DFT results

- Fr₂CuCr₄O₁₄·2H₂O (P-1, No. 2): r2SCAN+U Cu 3d orbital occupancy per atom 9.1, centre of gravity of the occupied Cu 3d states with respect to the top of the valence band -2.93 eV, Cr 3d orbital occupancy per atom 3.9, centre of gravity of the occupied Cr 3d states with respect to the top of the valence band -3.58 eV, O 2p orbital occupancy per atom 4.7, centre of gravity of the occupied O 2p states with respect to the top of the valence band -2.32 eV
- Mg3Hf2ZrN6 (C2/m): r2SCAN meta-GGA Hf 5d orbital occupancy per atom 2.1, centre of gravity of the occupied Hf 5d states with respect to the top of the valence band -3.27 eV, Zr 4d orbital occupancy per atom 2.1, centre of gravity of the occupied Zr 4d states with respect to the top of the valence band -3.25 eV, N 2p orbital occupancy per atom 4.5, centre of gravity of the occupied N 2p states with respect to the top of the valence band -2.47 eV
- Ba2SrPd2 (Immm): r2SCAN meta-GGA Ba 5p orbital occupancy per atom 6.0, band center ε_5p − EF of occupied Ba states -14.21 eV, Pd 4d orbital occupancy per atom 9.7, band center ε_4d − EF of occupied Pd states -2.60 eV
- Y3Sc3NiTe2 (P-62m): r2SCAN meta-GGA Y 4d orbital occupancy per atom 2.4, band center ε_4d − EF of occupied Y states -1.93 eV, Sc 3d orbital occupancy per atom 1.8, band center ε_3d − EF of occupied Sc states -1.28 eV, Ni 3d orbital occupancy per atom 8.8, band center ε_3d − EF of occupied Ni states -2.24 eV
- RbCsSiOSeS (C2/m, No. 12): r2SCAN+rVV10 O 2p orbital occupancy per atom 5.1, centre of gravity of the occupied O 2p states with respect to the top of the valence band -4.21 eV, Se 4p orbital occupancy per atom 5.0, centre of gravity of the occupied Se 4p states with respect to the top of the valence band -0.90 eV, S 3p orbital occupancy per atom 5.0, centre of gravity of the occupied S 3p states with respect to the top of the valence band -1.23 eV
- TiSr₂K₄As₄ (Cc, No. 9): r2SCAN+rVV10 K 3p orbital occupancy per atom 6.0, centre of gravity of the occupied K 3p states with respect to the top of the valence band -14.24 eV, Ti 3d orbital occupancy per atom 2.7, centre of gravity of the occupied Ti 3d states with respect to the top of the valence band -1.10 eV, As 4s orbital occupancy per atom 1.7, centre of gravity of the occupied As 4s states with respect to the top of the valence band -9.08 eV
- C11H18Cl3N3O3 (Pc): r2SCAN+rVV10 C 2p orbital occupancy per atom 2.6, centre of gravity of the occupied C 2p states with respect to the top of the valence band -5.00 eV, H 1s orbital occupancy per atom 0.7, centre of gravity of the occupied H 1s states with respect to the top of the valence band -5.49 eV, O 2p orbital occupancy per atom 4.7, centre of gravity of the occupied O 2p states with respect to the top of the valence band -2.63 eV
- ZnAgF₅ (P-1, No. 2): r2SCAN meta-GGA Ag 4d orbital occupancy per atom 8.9, centre of gravity of the occupied Ag 4d states with respect to the top of the valence band -3.42 eV, Zn 3d orbital occupancy per atom 9.9, centre of gravity of the occupied Zn 3d states with respect to the top of the valence band -3.94 eV, F 2p orbital occupancy per atom 5.6, centre of gravity of the occupied F 2p states with respect to the top of the valence band -2.99 eV